First-principles data

Li2S3SeTa2 (No. 156), +0.75% uniaxial strain parallel to [1-100]
functional: GGA-PBEsol
remark: without LO-TO splitting
highest Γ-point phonon frequency: 450 cm-1